{"formula": "NaMgFe(SO4)3", "sg": "R3c", "xc": "r²SCAN+U", "calculated least direct gap [eV]": 2.32}
{"formula": "Mg24InAl15N32", "sg": "P1", "xc": "r²SCANh", "volume [Å³/atom]": 10.9}
{"formula": "YNiSi", "sg": "Pnma", "case": "(101) surface, no spin", "xc": "DFT (r2SCAN)", "surface energy [J/m2]": 1.14}
{"formula": "YRhZn2 (010)", "sg": "Cmcm", "xc": "DFT (r2SCAN)", "remark": "on (010), next to Y and Zn", "barrier to splitting adsorbed N2 in r2SCAN [eV]": 0.92, "barrier to splitting gaseous N2 in r2SCAN [eV]": 0.42, "energy of N2's fragments side by side in r2SCAN [eV]": -0.49, "transition-state energy for splitting N2 in r2SCAN [eV]": 0.416}
{"formula": "ThMo2Ge2C", "sg": "P4/mmm", "xc": "DFT (r2SCAN)", "formation energy [eV/atom]": -0.45}
{"formula": "TiSe5", "sg": "Cmcm", "xc": "r²SCAN+rVV10", "barrier to sliding [meV/Å²]": 3.42, "barrier to sliding, at the harder gap if there are two [meV/Å²]": 3.42}
{"formula": "Ag2Ta4O11", "sg": "R-3c", "xc": "hybrid DFT (HSE06)", "remark": "without LO-TO splitting", "highest zone-center phonon frequency [cm-1]": 894}
{"formula": "SrSe3", "sg": "P-421m", "xc": "DFT (r2SCAN)", "density [g/cm³]": 5.12, "energy above competing phases [meV/atom]": 53, "cohesive energy [eV/atom]": 3.48}